Calculated properties

## FeCo4Al (C2/m), (101) surface, slab: large
learned potential, on a structure that it relaxed and DFT didn't results
E<sub>ads</sub>(O) from an ML potential on its own relaxed geometry without DFT relaxation: -0.81 eV

## Fe<sub>5</sub>Ni<sub>7</sub> (No. 12), (312)-oriented surface, slab: large
learned potential, on a structure that it relaxed and DFT didn't results
E<sub>ads</sub>(O) from an ML potential on its own relaxed geometry without DFT relaxation: -0.405 eV

## AuBaGeZn<sub>2</sub> (No. 107), (103)-oriented surface
learned potential, on a structure that it relaxed and DFT didn't results
E<sub>ads</sub>(O) from an ML potential on its own relaxed geometry without DFT relaxation: -0.40 eV

## BaMnCuAs2 (I-4m2), (001) surface, slab: large
learned potential, on a structure that it relaxed and DFT didn't results
E<sub>ads</sub>(O) from an ML potential on its own relaxed geometry without DFT relaxation: 0.222 eV

## Co<sub>4</sub>NiZr<sub>5</sub> (No. 63), (010)-oriented surface, slab: large
learned potential, on a structure that it relaxed and DFT didn't results
E<sub>ads</sub>(O) from an ML potential on its own relaxed geometry without DFT relaxation: -2.23 eV

## rock-salt CNb (No. 225), (100)-oriented surface
learned potential, on a structure that it relaxed and DFT didn't results
E<sub>ads</sub>(O) from an ML potential on its own relaxed geometry without DFT relaxation: 0.229 eV

## Fe<sub>3</sub>Pt<sub>3</sub>V<sub>2</sub> (No. 123), (104)-oriented surface, slab: large
learned potential, on a structure that it relaxed and DFT didn't results
E<sub>ads</sub>(O) from an ML potential on its own relaxed geometry without DFT relaxation: -1.25 eV

## LaPtIn (P-62m), (11-21) surface, slab: large
learned potential, on a structure that it relaxed and DFT didn't results
E<sub>ads</sub>(O) from an ML potential on its own relaxed geometry without DFT relaxation: -1.88 eV

## Mn2CoPb3 (Cmmm), (001) surface, slab: large
learned potential, on a structure that it relaxed and DFT didn't results
E<sub>ads</sub>(O) from an ML potential on its own relaxed geometry without DFT relaxation: -0.82 eV

## Pt2GeBi3 (Pm), (110) surface
learned potential, on a structure that it relaxed and DFT didn't results
E<sub>ads</sub>(O) from an ML potential on its own relaxed geometry without DFT relaxation: 1.07 eV

## C<sub>4</sub>MoTa<sub>4</sub> (No. 87), (001)-oriented surface, slab: large
learned potential, on a structure that it relaxed and DFT didn't results
E<sub>ads</sub>(O) from an ML potential on its own relaxed geometry without DFT relaxation: -1.096 eV